First-principles data

Li2HfP2 (space group P-3m1)
functional: HSE06
calculated least direct gap: 1.36 eV
calculated band gap with spin-orbit coupling: 0.06 eV

Sr2AuO3 (space group C2/m)
functional: HSE06
calculated least direct gap: 2.38 eV
calculated band gap with spin-orbit coupling: 2.20 eV

ScInMoO6 (space group Pbcn)
functional: r2SCANh
calculated least direct gap: 3.33 eV
density: 5.55 g/cm³
energy above competing phases: 70 meV/atom

Na2ZnGeO4 (space group Pmn21)
functional: HSE06
calculated least direct gap: 4.19 eV
density: 3.87 g/cm³

Cu2BeSiSe4 (space group Pmn21)
functional: HSE06
calculated least direct gap: 1.92 eV

ordered Hg0.5Zn0.5S (space group I-42d)
functional: HSE06+D3
calculated least direct gap: 1.72 eV
calculated band gap with spin-orbit coupling: 1.71 eV
density: 6.28 g/cm³
energy above competing phases: 8 meV/atom

Rb2BaGeTe4 (space group P1)
functional: HSE06
calculated least direct gap: 1.89 eV

ordered Hg0.5Zn0.5SiAs2 (space group I-42m)
functional: HSE06
calculated least direct gap: 0.36 eV

Th3P4 (space group I-43d)
functional: r2SCAN+rVV10
calculated least direct gap: 0.61 eV
observed: band gap 0.43 eV (Th3P4 type)

Pb3ZnO4 (space group I-43m)
functional: r2SCAN
calculated least direct gap: 0.28 eV

BaSr3CdZn3Sn19 (space group R3m)
functional: HSE06
calculated least direct gap: 0.15 eV

Be6PdPtTe8 (space group Pmm2)
functional: HSE06
calculated least direct gap: 1.88 eV